{"compound": "Sc₂O₃", "space_group": "C2/m", "method": "PBEsol", "formation energy from the elements [eV atom⁻¹]": -3.57, "experiment": "Sc2O3 (Ia-3): formation enthalpy = -455.6 kcal/mol (298 K)"}
{"compound": "TiAgCu₄", "space_group": "F4̄3m", "method": "PBEsol", "formation energy from the elements [eV atom⁻¹]": -0.06}
{"compound": "CoNiZnSi", "space_group": "F-43m", "method": "r²SCAN", "remark": "doubtful", "formation energy from the elements [eV atom⁻¹]": -0.32}
{"compound": "In₂SbAsS₆", "space_group": "Pmn2₁", "method": "PBEsol+D3", "remark": "doubtful: it includes the strain energy of another functional's geometry", "formation energy from the elements [eV atom⁻¹]": -0.53}
{"compound": "CaMg₅Bi₄", "space_group": "P3̄m1", "method": "r²SCAN", "formation energy from the elements [eV atom⁻¹]": -0.51}
{"compound": "SrGaH₅", "space_group": "F4̄3m", "method": "RPA@r²SCAN", "formation energy from the elements [eV atom⁻¹]": -0.21}
{"compound": "RbYSe₂", "space_group": "R3̄m", "method": "PBEsol", "formation energy from the elements [eV atom⁻¹]": -1.76}
{"compound": "Ge₄S₃SeTe₄", "space_group": "P3m1", "method": "rVV10", "formation energy from the elements [eV atom⁻¹]": -0.07}
{"compound": "Sc₆TeO₁₂", "space_group": "R3̄", "method": "PBEsol", "formation energy from the elements [eV atom⁻¹]": -3.15}
{"compound": "ordered NiGa₀.₅Al₀.₅", "space_group": "Fm3̄m", "method": "HSE06", "remark": "doubtful: it includes the strain energy of another functional's geometry", "formation energy from the elements [eV atom⁻¹]": -0.58}
{"compound": "Zr₆AlN", "space_group": "R3̄", "method": "LDA", "formation energy from the elements [eV atom⁻¹]": -0.65}
{"compound": "InPS₃", "space_group": "C2/m", "method": "PET-OMAD-S+D3(BJ) (machine-learned potential)", "formation energy from the elements [eV atom⁻¹]": -0.33}
{"compound": "Sr₄GeTeI₂", "space_group": "P2/m", "method": "TM", "formation energy from the elements [eV atom⁻¹]": -1.42}
{"compound": "NbVFe", "space_group": "Imma", "method": "PBEsol", "formation energy from the elements [eV atom⁻¹]": -0.19}
{"compound": "Ca₃AlN₃", "space_group": "P4/mmm", "method": "rSCAN", "remark": "doubtful: it includes the strain energy of another functional's geometry", "formation energy from the elements [eV atom⁻¹]": -0.97}
{"compound": "HfZr2Au", "space_group": "P4/mmm", "method": "RPA@r²SCAN", "formation energy from the elements [eV atom⁻¹]": -0.32}
{"compound": "SrZn₂Y", "space_group": "Fm3̄m", "method": "LDA", "formation energy from the elements [eV atom⁻¹]": -0.19}
{"compound": "Ti₂Fe₃P₂", "space_group": "R3m", "method": "r²SCAN", "formation energy from the elements [eV atom⁻¹]": -0.59}
{"compound": "Sr₂Au₃Pb", "space_group": "R3̄m", "method": "PBEsol", "formation energy from the elements [eV atom⁻¹]": -0.52}
{"compound": "Ba₂HgTe₂F₂", "space_group": "P4̄m2", "method": "r²SCAN", "formation energy from the elements [eV atom⁻¹]": -2.47}
{"compound": "Ti6Mo2CuNi3", "space_group": "I4mm", "method": "PBEsol", "formation energy from the elements [eV atom⁻¹]": -0.25}
{"compound": "NiZnTe", "space_group": "F4̄3m", "method": "r²SCAN+rVV10", "formation energy from the elements [eV atom⁻¹]": -0.20}
{"compound": "Mg3AsBr3", "space_group": "Pm", "method": "r²SCAN+D3(BJ)", "remark": "doubtful: it includes the strain energy of another functional's geometry", "formation energy from the elements [eV atom⁻¹]": -1.37}
{"compound": "Ir₄As₄Se₃S", "space_group": "R3", "method": "WC", "remark": "doubtful: it includes the strain energy of another functional's geometry", "formation energy from the elements [eV atom⁻¹]": -0.56}
{"compound": "Mo₄Pt₃Rh", "space_group": "Cmm2", "method": "PET-OMat-S (machine-learned potential)", "formation energy from the elements [eV atom⁻¹]": -0.32}
{"compound": "SrMg₆In₂", "space_group": "P4/mmm", "method": "HSE06", "formation energy from the elements [eV atom⁻¹]": -0.17}
{"compound": "Ag₂YBiTe₄", "space_group": "P2/m", "method": "AM05", "formation energy from the elements [eV atom⁻¹]": -0.46}
{"compound": "TaAu", "space_group": "P4/nmm", "method": "PBEsol", "formation energy from the elements [eV atom⁻¹]": -0.10}
{"compound": "Mn₂InGe", "space_group": "I4mm", "method": "r²SCAN", "formation energy from the elements [eV atom⁻¹]": 0.01}
{"compound": "Ga₄AlP₂Sb₃", "space_group": "R3m", "method": "SevenNet-0 (machine-learned potential)", "formation energy from the elements [eV atom⁻¹]": -0.22}
{"compound": "Hg5S4Se", "space_group": "Cm", "method": "r²SCAN", "formation energy from the elements [eV atom⁻¹]": -0.23}
{"compound": "CsInC₂S₆", "space_group": "R3̄", "method": "PET-OMat-S (machine-learned potential)", "formation energy from the elements [eV atom⁻¹]": -0.17}